Task: estimate the r²SCAN-D4/SMD//B3LYP-D4 result for Si-Si bond cleavage in SiH(SiH<sub>3</sub>)<sub>2</sub>-SiH<sub>3</sub> (a cluster model of silicon) by F⁻ in aqueous solution (3 additional explicit H₂O, etchant at 1 mol L⁻¹, associative reaction path) (remark: this method missed its lab check).
Answer: Gibbs energy barrier at 25 °C (largest rise from the reactants or any minimum reached first) 115.2 kJ/mol and log10 of the Eyring rate per bond in s⁻¹ (25 °C, 1 mol/L of etchant) -7.4

Task: estimate the PBE0-D3(BJ)/SMD//B3LYP-D4 result for the aqueous cleavage of the In-O bond of InCl2(H2O)-OIn(OH)2(H2O) (a cluster model of In2O3) by H2O2 (keeping its O-O bond) (3 further explicit waters, etchant at 1 mol/L, a path on which the metal first binds the new group) (remark: this method missed its lab check; the metal has fewer neighbors than in many solids, so may react far more easily than its film; the metal may hold too few waters; ωB97M-V's barriers on metals are below measured ones; forms with a further bridge, which can be much lower, were left out).
Answer: Gibbs energy barrier at 25 °C (largest rise from the reactants or any minimum reached first) 34.3 kJ/mol and log10 of the Eyring rate per bond in s⁻¹ (25 °C, 1 mol/L of etchant) 6.8

Q: What does ωB97M-V/C-PCM//B3LYP-D4 give for Si–P bond cleavage of the Si(OH)<sub>3</sub>–PH<sub>2</sub> cluster (P-doped Si model) by OH⁻ in water (3 additional explicit H₂O, etchant at 1 mol L⁻¹, associative reaction path) (remark: this method missed its lab check)?
A: The Gibbs energy barrier at 25 °C (largest rise from the reactants or any minimum reached first) is 53.2 kJ/mol and the log10 of the Eyring rate per bond in s⁻¹ (25 °C, 1 mol/L of etchant) is 3.5.

Q: What does ωB97M-V/C-PCM//B3LYP-D4 give for HF-mediated Hf–O bond scission in the HfO<sub>2</sub> model cluster Hf(OH)<sub>3</sub>-OHf(OH)<sub>3</sub> in water (1 more explicit water molecule(s), etchant 1 M, mechanism in which the metal first takes up the new group) (remark: this method missed its lab check; the metal has fewer neighbors than in many solids, so may react far more easily than its film; the metal may hold too few waters; ωB97M-V's barriers on metals are below measured ones; forms with a further bridge, which can be much lower, were left out)?
A: The Gibbs energy barrier at 25 °C (largest rise from the reactants or any minimum reached first) is 77.7 kJ/mol and the log10 of the Eyring rate per bond in s⁻¹ (25 °C, 1 mol/L of etchant) is -0.8.

Task: estimate the PBE0-D3(BJ)/SMD//B3LYP-D4 result for the Si-H bond cleavage of cluster Si(GeH<sub>3</sub>)<sub>3</sub>-H (SiGe model) by H2O(aq) helped by NH<sub>3</sub> (3 additional explicit H₂O, etchant at 1 mol L⁻¹, associative reaction path) (remark: this method missed its lab check).
Answer: Gibbs energy barrier at 25 °C (largest rise from the reactants or any minimum reached first) 98.5 kJ/mol and log10 of the Eyring rate per bond in s⁻¹ (25 °C, 1 mol/L of etchant) -4.5

Task: estimate the LC-ωPBE-D3(BJ)/SMD//B3LYP-D4 result for the aqueous cleavage of the Si-C bond of SiF<sub>3</sub>-CF<sub>3</sub> (a cluster model of a low-k film, as made or after a plasma) by HF (3 additional explicit H₂O, etchant at 1 mol L⁻¹, associative reaction path) (remark: this method missed its lab check).
Answer: Gibbs energy barrier at 25 °C (largest rise from the reactants or any minimum reached first) 126.8 kJ/mol and log10 of the Eyring rate per bond in s⁻¹ (25 °C, 1 mol/L of etchant) -9.4

Q: What does ωB97M-V/SMD//B3LYP-D4 give for the aqueous cleavage of the Si-Si bond of SiF3-SiH2BH3⁻ (a cluster model of boron-doped silicon) by F⁻ (3 additional explicit H₂O, etchant at 1 mol L⁻¹, associative reaction path) (remark: this method missed its lab check; continuum solvation is poor at so high a charge; a lower path may exist)?
A: The Gibbs energy barrier at 25 °C (largest rise from the reactants or any minimum reached first) is 131.5 kJ/mol, the log10 of the Eyring rate per bond in s⁻¹ (25 °C, 1 mol/L of etchant) is -10.2 and the log10 of the second-order Eyring rate constant per bond in L mol⁻¹ s⁻¹ (25 °C, dilute limit) is -10.2.

Task: estimate the ωB97M-V/SMD//B3LYP-D4 result for the Ge-Ge bond of the germanium cluster model GeH(OH)<sub>2</sub>-GeH<sub>3</sub> undergoing oxidation by H<sub>2</sub>O<sub>2</sub> plus F⁻ in aqueous solution (3 additional explicit water molecules, 1 M preassociated etchant, stepwise oxidation) (remark: this method missed its lab check; ωB97M-V's barriers for Ge and SiGe are far above those from measured etch rates).
Answer: Gibbs energy barrier at 25 °C (largest rise from the reactants or any minimum reached first) 128.4 kJ/mol and log10 of the Eyring rate per bond in s⁻¹ (25 °C, 1 mol/L of preassociated etchant) -9.7

Q: What does ωB97M-V/SMD//B3LYP-D4 give for neutral aqueous hydrolysis of Ti(OH)<sub>3</sub>–OTi(OH)<sub>3</sub> (a cluster mimicking TiO<sub>2</sub>) at the Ti–O bond (no added explicit waters, c(etchant) = 1 mol dm⁻³, via hydrolysis) (remark: this method missed its lab check; the metal has fewer neighbors than in many solids, so may react far more easily than its film; the metal may hold too few waters; ωB97M-V's barriers on metals are below measured ones; forms with a further bridge, which can be much lower, were left out)?
A: The Gibbs energy barrier at 25 °C (largest rise from the reactants or any minimum reached first) is 45.8 kJ/mol and the log10 of the Eyring rate per bond in s⁻¹ (25 °C, in pure water) is 4.8.

Q: What does PBE0-D3(BJ)/SMD//B3LYP-D4 give for neutral aqueous hydrolysis of Al(OH)<sub>2</sub>(H<sub>2</sub>O)–AsH<sub>2</sub> (a cluster mimicking AlAs) at the Al–As bond (hydrolyzed in pure water, 3 more waters included explicitly) (remark: this method missed its lab check; the metal has fewer neighbors than in many solids, so may react far more easily than its film; the metal may hold too few waters; ωB97M-V's barriers on metals are below measured ones)?
A: The Gibbs energy barrier at 25 °C (largest rise from the reactants or any minimum reached first) is 42.0 kJ/mol and the log10 of the Eyring rate per bond in s⁻¹ (25 °C, in pure water) is 5.4.

Task: estimate the ωB97M-V/SMD//B3LYP-D4 result for the aqueous cleavage of the Ge-H bond of Ge(GeH3)(SiH3)2-H (a cluster model of SiGe) by OH⁻ (3 further explicit waters, etchant at 1 mol/L, direct path with no adduct) (remark: this method missed its lab check; ωB97M-V's barriers for Ge and SiGe are far above those from measured etch rates).
Answer: Gibbs energy barrier at 25 °C (largest rise from the reactants or any minimum reached first) 133.9 kJ/mol, log10 of the Eyring rate per bond in s⁻¹ (25 °C, 1 mol/L of etchant) -10.7 and log10 of the second-order Eyring rate constant per bond in L mol⁻¹ s⁻¹ (25 °C, dilute limit) -10.7

Task: estimate the PBE0-D3(BJ)/SMD//B3LYP-D4 result for the aqueous cleavage of the Ge-Ge bond of Ge(OH)2-Ge on an edge of a ten-atom cage cut from germanium and capped with H, as on a (100) face (a cluster model of germanium) by water (pure water, 3 explicit water molecules added, direct adduct-free alternative to the lowest pathway identified) (remark: this method missed its lab check; ωB97M-V's barriers for Ge and SiGe are far above those from measured etch rates).
Answer: Gibbs energy barrier at 25 °C (largest rise from the reactants or any minimum reached first) 124.4 kJ/mol

Q: What does LC-ωPBE-D3(BJ)/SMD//B3LYP-D4 give for the rupture of the Si–N bond of Si(NH<sub>2</sub>)<sub>2</sub>F-N(SiH<sub>3</sub>)<sub>2</sub> (a molecular model of silicon nitride) by the OH⁻ anion together with the N(CH<sub>3</sub>)<sub>4</sub>⁺ cation in water (1 M pre-complexed etchant, +3 explicit H2O, associative route) (remark: this method missed its lab check; ωB97M-V's Si-N barriers are far below those from measured etch rates)?
A: The Gibbs energy barrier at 25 °C (largest rise from the reactants or any minimum reached first) is 58.8 kJ/mol and the log10 of the Eyring rate per bond in s⁻¹ (25 °C, 1 mol/L of preassociated etchant) is 2.5.

Q: What does r²SCAN-D4/SMD//B3LYP-D4 give for the Ge(OH)F<sub>2</sub>-OSiH<sub>3</sub> + H<sub>3</sub>O⁺ acid hydrolysis reaction (aqueous, Ge-O cleavage, SiGe oxide cluster model) (3 additional explicit H₂O, etchant at 1 mol L⁻¹, associative reaction path) (remark: this method missed its lab check; probably too high, as the hydronium must stay beside the bond)?
A: The Gibbs energy barrier at 25 °C (largest rise from the reactants or any minimum reached first) is 45.7 kJ/mol and the log10 of the Eyring rate per bond in s⁻¹ (25 °C, 1 mol/L of etchant) is 4.8.

Task: estimate the r²SCAN-D4/SMD//B3LYP-D4 result for the Si-Si bond of the SiGe cluster model SiF<sub>3</sub>-Si(SiH<sub>3</sub>)<sub>2</sub>GeH<sub>3</sub> undergoing oxidation by HO<sub>2</sub>⁻ in aqueous solution (3 extra explicit H2O, [etchant] = 1 M, multistep oxidation, not the lowest path found) (remark: this method missed its lab check; rough, as a constrained structure stands in for a saddle).
Answer: Gibbs energy barrier at 25 °C (largest rise from the reactants or any minimum reached first) 32.4 kJ/mol

Q: What does PBE0-D3(BJ)/SMD//B3LYP-D4 give for H<sub>3</sub>PO<sub>4</sub>-mediated Zr–O bond scission in the ZrO<sub>2</sub> model cluster Zr(OH)<sub>3</sub>-OZr(OH)<sub>3</sub> in water (1 further explicit water, etchant at 1 mol/L, an alternative to the lowest path found, a path on which the metal first binds the new group) (remark: this method missed its lab check; the metal has fewer neighbors than in many solids, so may react far more easily than its film; the metal may hold too few waters; ωB97M-V's barriers on metals are below measured ones; forms with a further bridge, which can be much lower, were left out)?
A: The Gibbs energy barrier at 25 °C (largest rise from the reactants or any minimum reached first) is 49.6 kJ/mol.

Task: estimate the r²SCAN-D4/SMD//B3LYP-D4 result for the aqueous-phase reaction of OH⁻ with Ge(GeH<sub>3</sub>)(OH)<sub>2</sub>-GeH<sub>3</sub> (Ge cluster model) that breaks the Ge-Ge bond (6 additional explicit H₂O, etchant at 1 mol L⁻¹, associative reaction path) (remark: this method missed its lab check; ωB97M-V's barriers for Ge and SiGe are far above those from measured etch rates).
Answer: Gibbs energy barrier at 25 °C (largest rise from the reactants or any minimum reached first) 60.1 kJ/mol and log10 of the Eyring rate per bond in s⁻¹ (25 °C, 1 mol/L of etchant) 2.3

Task: estimate the ωB97M-V/SMD//B3LYP-D4 result for the aqueous Si-N bond-breaking etch reaction between two HF molecules and the Si(NH<sub>2</sub>)F<sub>2</sub>-NHSiH<sub>3</sub> cluster model of SiN_x (1 M pre-complexed etchant, +3 explicit H2O, associative route) (remark: this method missed its lab check; probably overstates the barrier, as another protonated group would leave first; rough, as its top isn't a saddle; ωB97M-V's Si-N barriers are far below those from measured etch rates).
Answer: Gibbs energy barrier at 25 °C (largest rise from the reactants or any minimum reached first) 51.1 kJ/mol and log10 of the Eyring rate per bond in s⁻¹ (25 °C, 1 mol/L of preassociated etchant) 3.8

Task: estimate the r²SCAN-D4/SMD//B3LYP-D4 result for Si–Si bond cleavage in the SiGe cluster model SiF<sub>3</sub>-Si(SiH<sub>3</sub>)(GeH<sub>3</sub>)<sub>2</sub> by F⁻ in aqueous solution (3 additional explicit H₂O, etchant at 1 mol L⁻¹, associative reaction path) (remark: this method missed its lab check).
Answer: Gibbs energy barrier at 25 °C (largest rise from the reactants or any minimum reached first) 40.1 kJ/mol and log10 of the Eyring rate per bond in s⁻¹ (25 °C, 1 mol/L of etchant) 5.8

Task: estimate the PBE0-D3(BJ)/SMD//B3LYP-D4 result for the reaction of HF<sub>2</sub>⁻ with Si(OH)<sub>3</sub>-C<sub>2</sub>H<sub>5</sub> in water that breaks the Si-C bond (cluster model of an as-made or post-plasma low-k film) (3 additional explicit H₂O, etchant at 1 mol L⁻¹, associative reaction path) (remark: this method missed its lab check).
Answer: Gibbs energy barrier at 25 °C (largest rise from the reactants or any minimum reached first) 161.1 kJ/mol and log10 of the Eyring rate per bond in s⁻¹ (25 °C, 1 mol/L of etchant) -15.4

Task: estimate the r²SCAN-D4/SMD//B3LYP-D4 result for the aqueous cleavage of the Si-Cl bond of Si(SiH3)3-Cl (a cluster model of silicon after a halogen's etch) by water (helped by F⁻) (microsolvated by 3 additional H2O, c(etchant) = 1 mol/L, direct path without an adduct) (remark: this method missed its lab check; another of the molecules may react from a side branch more easily; rough, as its top isn't a saddle).
Answer: Gibbs energy barrier at 25 °C (largest rise from the reactants or any minimum reached first) 38.0 kJ/mol and log10 of the Eyring rate per bond in s⁻¹ (25 °C, 1 mol/L of etchant) 6.1

Task: estimate the PBE0-D3(BJ)/SMD//B3LYP-D4 result for the aqueous cleavage of the Si-O bond of SiF-O at a bridgehead of the cage Si(OSiH2O)3SiH (a cluster model of SiO2) by HF2⁻ (3 additional explicit H₂O, etchant at 1 mol L⁻¹, associative reaction path) (remark: this method missed its lab check).
Answer: Gibbs energy barrier at 25 °C (largest rise from the reactants or any minimum reached first) 54.2 kJ/mol and log10 of the Eyring rate per bond in s⁻¹ (25 °C, 1 mol/L of etchant) 3.3

Task: estimate the r²SCAN-D4/SMD//B3LYP-D4 result for the silicon nitride wet-etch step in which aqueous HF with H<sub>3</sub>PO<sub>4</sub> breaks the Si-N bond of the model cluster Si(NHSiH<sub>3</sub>)(NH<sub>2</sub>)<sub>2</sub>-NHSiH<sub>3</sub> (1 M pre-complexed etchant, +3 explicit H2O, associative route) (remark: this method missed its lab check; probably overstates the barrier, as another protonated group would leave first; ωB97M-V's Si-N barriers are far below those from measured etch rates).
Answer: Gibbs energy barrier at 25 °C (largest rise from the reactants or any minimum reached first) 39.0 kJ/mol and log10 of the Eyring rate per bond in s⁻¹ (25 °C, 1 mol/L of preassociated etchant) 6.0

Q: What does PBE0-D3(BJ)/SMD//B3LYP-D4 give for Si–O scission (cluster: Si(CH<sub>3</sub>)F<sub>2</sub>-OSiH<sub>3</sub>, model for: low-k SiCOH, etchant: aq. HF with H<sub>3</sub>O⁺) (1 M pre-complexed etchant, +3 explicit H2O, associative route, alternative to the lowest route found) (remark: this method missed its lab check)?
A: The Gibbs energy barrier at 25 °C (largest rise from the reactants or any minimum reached first) is 72.1 kJ/mol.